Simulation summary

HSE06 gives N_Ge at a Ge dangling-bond site backed by three Ge atoms near the Ge(001)/Al<sub>2</sub>O<sub>3</sub> interface (d = 0.3 Å into Ge, interface 1: upper Ge(001)/Al<sub>2</sub>O<sub>3</sub>) (remark: one site in one model; this method missed its lab check) an isotropic Ge-73 hyperfine coupling of the atom with the most spin (charge state -1) of -189.1 MHz.
HSE06 predicts that interstitial hydrogen near the interface of a pseudomorphic Si<sub>0.5</sub>Ge<sub>0.5</sub> layer on Si(001) (0.0 Å into the Si from interface 1, bonded to 1 Ge + 1 Si at charge +1, bonded to 1 Si at charge -1) (remark: one site in one model; this method missed its lab check) has an isotropic Ge-73 hyperfine coupling of the atom with the most spin (charge state 0) of -38.2 MHz.
HSE06 predicts that a threefold-coordinated Ge with two Si and one Ge neighbours and an unpaired dangling bond, near SiO<sub>2</sub> on relaxed Si<sub>0.75</sub>Ge<sub>0.25</sub>(001) (Si<sub>0.75</sub>Ge<sub>0.25</sub> side of interface 1, d = 1.4 Å) (remark: one site in one model; this method missed its lab check) has an isotropic Ge-73 hyperfine coupling of the atom with the most spin (charge state 0) of -151.9 MHz.
HSE06 gives a Ge dangling bond (back-bonds to two Ge and one Si) near the interface of SiO<sub>2</sub> on strain-relaxed Si<sub>0.25</sub>Ge<sub>0.75</sub>(001) (Si<sub>0.25</sub>Ge<sub>0.75</sub> side of interface 2, d = 0.5 Å) (remark: one site in one model; this method missed its lab check) an isotropic Ge-73 hyperfine coupling of the atom with the most spin (charge state 0) of -166.3 MHz.